First-principles data

Q: What does SevenNet-l3i5 (machine-learned potential) give for the (100) surface of CaCo2P2 (P4/nmm) (7.7 Å film)?
A: The surface energy σ is 1.06 J/m^2.

Task: estimate the r²SCAN+rVV10 result for a neutral Ar interstitial (Ar(i)) in AcMnOTe2 (C2/m) (cell size N_atoms = 30) (remark: not the ground state).
Answer: electronic DOS in a window of about ±0.4 eV centered on the Fermi energy 0.211 states/eV per atom, electron spin polarization in an energy window around EF 49.19 %, net spin magnetisation per cell 24.62 Bohr magnetons and largest on-site spin moment 4.098 Bohr magnetons

Task: estimate the r²SCAN+D3(BJ)-ATM result for neutral interstitial Al (Al(i)) in Ga2AlAs3 (Cc) (relative to the pure elements, supercell of 48 atoms).
Answer: ΔEf 3.41 eV

Task: estimate the PBEsol result for BaAl2Se4 (Cccm).
Answer: compression modulus 31 GPa

Q: What does HSE06 give for a neutral B vacancy (VB) (next to 2 B) in W3RhB3 (Cmcm) (relative to the pure elements, supercell of 42 atoms) (remark: doubtful: it includes the strain energy of another functional's geometry)?
A: The ΔEf is 1.75 eV.

Task: estimate the PET-OMat-S (machine-learned potential) result for K substituting for Rb (5-fold site) in Rb2SiS3 (C2/m) (1 in 12).
Answer: substitutional energy 0.04 eV

Q: What does HSE06 give for thortveitite-type Sc2Ge2O7 (C2/m)?
A: The theoretical widest DOS gap near the Fermi level EF is 6.361 eV and the theoretical gap between the highest occupied and lowest unoccupied levels is 6.361 eV.

Task: estimate the HISS result for a sheet of KSnFI2 (P21/m) (1 layer).
Answer: CBM depth below vacuum 2.58 eV

Task: estimate the PET-OMat-S (machine-learned potential) result for Ti3W (Cmcm).
Answer: volume per atom 16.6 Å³ per atom

Q: What does PBEsol give for In3Al2P5 (C2/m) (remark: without LO-TO splitting)?
A: The maximum zone-center phonon frequency (no LO-TO splitting) is 283 cm⁻¹.

Task: estimate the HSE12 result for Pb2CdSe3(10-10) (P-3m1) (slab thickness = 10.9 Å).
Answer: theoretical bandgap 1.59 eV

Task: estimate the HSE06 result for Zn substituting for Ag (site 3 of 4) in Au5Ag4In6 (Cm) (1 in 12).
Answer: substitutional energy -0.56 eV